According to transition-state theory on rev-vdW-DF2//r²SCAN+rVV10 (no better than guessing on published processes), the initial uptake of RuO4 after the inhibitor trichloro(propyl)silane (100 Pa; a layer with a one-molecule gap in each cell wherever it stays) on uncovered TiN(100) vs. amorphous Si3N4 functionalized with NH2 at 4.3/nm² and NH at 4.3/nm² (precursor gas at 10 Pa) (remark: this method missed its lab check on sticking probabilities; first steps on ideal surfaces, not a film's selectivity; one patch of a glass that a learned potential made; the limits are for a further step that takes 1 s or no time; the slab has a lower form; this approach missed its lab check on selectivity; uptake on Si3N4 is rough; uptake on TiN(100) may be too high) has a lower limit of lg(r_TiN(100)/r_Si3N4) at 350 °C of 9.7 and an upper-bound log10 uptake-rate ratio TiN(100)/Si3N4 at 350 °C of 11.9.